Computed values

Crystal	Space group	System	Method	Electron mobility in the photodiode [cm2/V·s]	Hole mobility in the photodiode [cm2/V·s]
InS (indium monosulfide)	Pnnm	-	AMSET (on r2SCAN's bands)	45.2	30.4
CaSnO3 (calcium stannate)	Pnma	wavelength: 193, thickness: 2000, diameter: 80, bias: 5, gap: HSE06, bands: semilocal	AMSET (on r2SCAN's bands)	70.4	3.4
MgAl2Te4	P-42m	wavelength: 430, thickness: 400, diameter: 20, bias: 0.8, gap: HSE06, bands: semilocal	AMSET (on r2SCAN's bands)	120.0	26.8
perovskite strontium hafnium sulfide	Pnma	wavelength: 355, thickness: 2000, diameter: 80, bias: 5, gap: HSE06, bands: semilocal	AMSET (on r2SCAN's bands)	31.1	24.6